formula	symmetry	functional	remark	result
Pr3CBr5	P-1, No. 2	r²SCAN+rVV10	-	elastic stiffness constant C11 49.1 GPa; elastic stiffness constant C12 12.9 GPa; elastic stiffness constant C13 10.8 GPa; elastic stiffness constant C22 51.6 GPa; elastic stiffness constant C23 12.7 GPa; elastic stiffness constant C33 44.2 GPa
CuGaSeS	Cc, No. 9	r²SCAN	-	elastic stiffness constant C46 0.3 GPa
NaSi (sodium monosilicide)	C2/c, No. 15	r²SCAN	-	elastic stiffness constant C11 41.5 GPa; elastic stiffness constant C12 12.7 GPa; elastic stiffness constant C13 15.3 GPa; elastic stiffness constant C22 25.0 GPa; elastic stiffness constant C23 20.6 GPa; elastic stiffness constant C33 45.8 GPa
AcTiAsO2	Cmcm, No. 63	r²SCAN	-	elastic stiffness constant C11 182 GPa; elastic stiffness constant C12 76.8 GPa; elastic stiffness constant C13 90.1 GPa; elastic stiffness constant C22 267 GPa; elastic stiffness constant C23 73.0 GPa; elastic stiffness constant C33 188 GPa
C18H10Cl8CuF4N2S2	P-1, No. 2	r²SCAN+rVV10	-	elastic stiffness constant C11 17.6 GPa; elastic stiffness constant C12 7.8 GPa; elastic stiffness constant C13 9.7 GPa; elastic stiffness constant C22 22.1 GPa; elastic stiffness constant C23 8.7 GPa; elastic stiffness constant C33 33.1 GPa
LaNi9In2	P4/mbm, No. 127	r²SCAN	-	elastic stiffness constant C11 247 GPa; elastic stiffness constant C12 101 GPa; elastic stiffness constant C13 103 GPa; elastic stiffness constant C33 216 GPa; elastic stiffness constant C44 55.3 GPa; elastic stiffness constant C66 82.4 GPa
LaPd4Al8	I4/mmm, No. 139	r²SCAN	-	elastic stiffness constant C11 253 GPa; elastic stiffness constant C12 65.3 GPa; elastic stiffness constant C13 66.9 GPa; elastic stiffness constant C33 241 GPa; elastic stiffness constant C44 64.0 GPa; elastic stiffness constant C66 70.5 GPa
CaLaNiZn	Amm2, No. 38	r²SCAN	-	elastic stiffness constant C11 61.3 GPa; elastic stiffness constant C12 38.6 GPa; elastic stiffness constant C13 34.8 GPa; elastic stiffness constant C22 66.5 GPa; elastic stiffness constant C23 32.3 GPa; elastic stiffness constant C33 52.5 GPa
LiGaGeO4	R-3, No. 148	r²SCAN	-	elastic stiffness constant C15 3.2 GPa
IrPt2Ga8	C2/m, No. 12	r²SCAN	-	elastic stiffness constant C11 182 GPa; elastic stiffness constant C12 88.7 GPa; elastic stiffness constant C13 84.6 GPa; elastic stiffness constant C22 114 GPa; elastic stiffness constant C23 105 GPa; elastic stiffness constant C33 216 GPa
beta-cadmium(II) oxalate	-	r²SCAN	-	elastic stiffness constant C11 82.6 GPa; elastic stiffness constant C12 38.2 GPa; elastic stiffness constant C13 67.8 GPa; elastic stiffness constant C22 51.3 GPa; elastic stiffness constant C23 32.8 GPa; elastic stiffness constant C33 172 GPa
Sr8CuGa2	C2/m, No. 12	r²SCAN	-	elastic stiffness constant C44 16.4 GPa; elastic stiffness constant C55 8.0 GPa; elastic stiffness constant C66 17.8 GPa; elastic stiffness constant C15 -2.7 GPa; elastic stiffness constant C25 0.2 GPa; elastic stiffness constant C35 -2.9 GPa
Ru5PdGa6	Immm, No. 71	r²SCAN	-	elastic stiffness constant C11 358 GPa; elastic stiffness constant C12 150 GPa; elastic stiffness constant C13 143 GPa; elastic stiffness constant C22 341 GPa; elastic stiffness constant C23 153 GPa; elastic stiffness constant C33 352 GPa
Ba3Sr2Ca4Mg3Si6O24	P3, No. 143	r²SCAN	-	elastic stiffness constant C11 196 GPa; elastic stiffness constant C12 82.0 GPa; elastic stiffness constant C13 49.8 GPa; elastic stiffness constant C33 256 GPa; elastic stiffness constant C44 63.4 GPa; elastic stiffness constant C14 -1.1 GPa
Co5RhS8	F-43m	r²SCAN	-	elastic stiffness constant C11 189 GPa; elastic stiffness constant C12 76.3 GPa; elastic stiffness constant C44 59.3 GPa
Sr4IrAu	P4/mmm, No. 123	r²SCAN	-	elastic stiffness constant C11 54.6 GPa; elastic stiffness constant C12 38.5 GPa; elastic stiffness constant C13 12.9 GPa; elastic stiffness constant C33 75.9 GPa; elastic stiffness constant C44 6.7 GPa; elastic stiffness constant C66 33.3 GPa
Ta2Nb5Mo4	C2/m, No. 12	r²SCAN	-	elastic stiffness constant C11 344 GPa; elastic stiffness constant C12 147 GPa; elastic stiffness constant C13 152 GPa; elastic stiffness constant C22 356 GPa; elastic stiffness constant C23 143 GPa; elastic stiffness constant C33 334 GPa
Cr2NbV3(PO4)6	P1, No. 1	r²SCAN+U	-	elastic stiffness constant C45 -0.2 GPa; elastic stiffness constant C46 -5.0 GPa; elastic stiffness constant C56 2.1 GPa
C26H20Eu2N4O18	P-1, No. 2	r²SCAN+rVV10	-	elastic stiffness constant C45 -0.1 GPa; elastic stiffness constant C46 -6.9 GPa; elastic stiffness constant C56 0.9 GPa
Ba2CrSbO6	Fm-3m	r²SCAN+U	-	elastic stiffness constant C11 298 GPa; elastic stiffness constant C12 93.8 GPa; elastic stiffness constant C44 118 GPa
YCrF6	C2/m	r²SCAN+U+rVV10	elastically unstable	elastic stiffness constant C44 13.8 GPa; elastic stiffness constant C55 108 GPa; elastic stiffness constant C66 8.0 GPa; elastic stiffness constant C15 -19.3 GPa; elastic stiffness constant C25 33.5 GPa; elastic stiffness constant C35 4.1 GPa
La2GeB2O8	Pbcn, No. 60	r²SCAN	-	elastic stiffness constant C44 65.9 GPa; elastic stiffness constant C55 60.7 GPa; elastic stiffness constant C66 69.4 GPa
Ag2MgSiTe4	I-42m	r²SCAN+rVV10	-	elastic stiffness constant C11 58.4 GPa; elastic stiffness constant C12 41.6 GPa; elastic stiffness constant C13 40.0 GPa; elastic stiffness constant C33 56.9 GPa; elastic stiffness constant C44 17.9 GPa; elastic stiffness constant C66 18.9 GPa
WSe6ICl6	P-1	r²SCAN+U+rVV10	-	elastic stiffness constant C44 6.8 GPa; elastic stiffness constant C55 9.0 GPa; elastic stiffness constant C66 8.5 GPa; elastic stiffness constant C14 -2.0 GPa; elastic stiffness constant C15 0.9 GPa; elastic stiffness constant C16 -1.6 GPa